DFT results

Crystal; System; Method; Remark; XPS chemical shift ΔE_b of the Zn 2p level relative to its mean in the defect-free film [eV]
InGaZnO4 in the amorphous state; "Zn atom (neighbours O at 1.87, 1.91, 1.98 and 2.04 Å; nearest metal Zn at 2.83 Å), pristine, quenched model 7"; r2SCAN ΔSCF; "not checked against measurements; a learned potential made the glass"; -0.26